DFT results

CuAgAl2C2O2Cl8 [P1] by r²SCAN+rVV10 -> theoretical VBM–CBM gap 3.9 eV
cubic Au1 Cu4 Zr1 [F$\bar{4}$3m] by r²SCAN+rVV10 -> E$_f$ -0.3 eV atom⁻¹
tetragonal Ag1 Au1 Be1 Ge1 O4 [I$\bar{4}$] by DFT-r2SCAN -> E$_f$ -1.3 eV atom⁻¹
orthorhombic N3 Sr1 Ti2 [Immm] by DFT-PBEsol -> N(E) within ~0.2 eV of E$_F$ 0.339 states/eV per atom, isotropic shear modulus μ (Hill approximation) 106.6 GPa, Hill Young's modulus E$_H$ 266.9 GPa, polarization-averaged intraband plasma energy 2.955 eV, directionally averaged resistivity–mean free path product 21.19 10⁻¹⁶ Ω m², ν$_H$ 0.252